formula & space group & functional & result \\
\hline
NiCr$_3$(OH)$_6$Cl$_2$ & R$\bar{3}$m, rhombohedral & HSE06 hybrid DFT & largest sphere-integrated Cr moment magnitude 3.16 μB; largest sphere-integrated Ni moment magnitude 1.71 μB \\
SmF$_3$ & Pnma, orthorhombic & r2SCAN meta-GGA & valence-band separation E$_{v1}$ − E$_{v2}$ 0.00 eV \\
C$_2$H$_6$N$_8$O$_3$Pb & P2$_1$/c, monoclinic & r2SCAN+rVV10 & modulus of rigidity (G) 9.0 GPa; Young's modulus (Y) 24.6 GPa; Poisson ratio 0.37; mass density 3.19 g/cm3; modulus of hydrostatic compression 26.0 GPa; universal anisotropy index A^U 3.6 \\
Li$_4$InTaO$_6$ & C2, monoclinic & r2SCAN shifted to the HSE06 gap & direct-transition absorption onset at α = 1 × 10⁴ cm⁻¹ 5.78 eV; computed blueshift of the absorption onset from the bandgap 0.23 eV; direct-transition absorption onset at α = 10 × 10⁴ cm⁻¹ 5.92 eV; direct contribution to the absorption coefficient at 589 nm 0.00 per μm; maximum theoretical PV efficiency for a 0.5-micrometer-thick absorber (direct absorption only) 0.0 % \\
MgCdSe$_2$ & I$\bar{4}$2d, tetragonal & HSE06 hybrid DFT & computed band-gap energy 2.57 eV \\
Be$_3$Mn$_4$Si$_3$O$_{12}$Te & P$\bar{4}$3n, cubic & r2SCAN+U & average volume of beryllium atoms by Bader partitioning 1.4 Å3; average volume of manganese atoms by Bader partitioning 12.9 Å3; average volume of silicon atoms by Bader partitioning 2.8 Å3; average volume of oxygen atoms by Bader partitioning 15.7 Å3; average volume of tellurium atoms by Bader partitioning 47.5 Å3 \\
Ca$_4$GeAs & P4/mmm, tetragonal & r2SCAN meta-GGA & shortest Ca–Ge distance 3.05 Å; shortest Ca–As distance 3.07 Å \\
KTl4F5 & I4/m & r2SCAN shifted to the HSE06 gap & direct-transition absorption onset at α = 1 × 10⁴ cm⁻¹ 4.15 eV; computed blueshift of the absorption onset from the bandgap 0.22 eV; direct-transition absorption onset at α = 10 × 10⁴ cm⁻¹ 4.22 eV; direct contribution to the absorption coefficient at 589 nm 0.00 per μm; maximum theoretical PV efficiency for a 0.5-micrometer-thick absorber (direct absorption only) 0.0 % \\